Simulation summary

## Na2CoH5 [P4/mmm, no. 123]
hybrid DFT (HSE06) results
calculated least direct gap: 2.80 eV